formula & space group & functional & heat of formation [eV/atom] \\
\hline
tetragonal Nb$_{2}$MoO$_{6}$ & P4$_{2}$/n, #86 & r2SCAN & -2.57 \\
tetragonal K$_{4}$CaRhNb$_{4}$O$_{15}$ & P4/m, #83 & SCAN & -2.62 \\
hexagonal CaNi$_{2}$ & P6/mmm, #191 & r2SCAN & -0.01 \\
Li2CaB6Te2 & Aea2 & r²SCAN+rVV10 & -0.47 \\
triclinic Sn$_{2}$VO$_{4}$F & P-1, #2 & r²SCAN+rVV10 & -2.07 \\
rhombohedral Ba$_{4}$CaGe & R-3m, #166 & r2SCAN & -0.15 \\
trigonal FeSnAs & P-3m1, #164 & r²SCAN+rVV10 & -0.05 \\
cubic N$_{2}$O$_{4}$ & - & r²SCAN+U+rVV10 & -0.27 \\